Computed values

Crystal & Space group & Case & Theory & Remark & Result & experiment \\
\hline
In$_3$GaSb$_4$ & Cm & (010) slab, d$_{slab}$ = 11.5 Å & DFT (PBE) & - & E$_{vac}$ − E$_{CBM}$ 4.04 eV & - \\
rutile GeO2 & P42/mnm & (100) surface, 11.1 Å film & HSE06@PBE & - & calculated direct gap E$_g$,dir 3.816 eV & bulk GeO2 (rutile, P42/mnm): band gap = 4.6 eV \\
Zr2Ni2In & P4/mbm & (100) surface, 10.7 Å film & DFT (PBEsol) & - & work function 3.72 eV & - \\
Hf$_3$ZrO$_8$ & Pmm2 & point defect Vac$_\text{O}^{0}$ (site 5 of 6), pure-element reservoirs, 24-atom supercell & DFT (PBEsol) & doubtful: it includes the strain energy of another functional's geometry & E$_{form}$ 6.39 eV & - \\